Simulation summary

Ca₃SeS₂ [Immm] was studied in HSE06 hybrid DFT, where its calculated band gap equals 3.2 eV.

SnY₄SbN [Cmcm] was studied in r2SCAN+rVV10, where its principal component of the electric field gradient at the nitrogen site equals 4.14 ×10²¹ V/m², its η_Q(N) equals 0.00, its absolute value of eQV_zz/h at the nitrogen nucleus equals 2.04 MHz and its highest NQR transition frequency for N equals 1.54 MHz.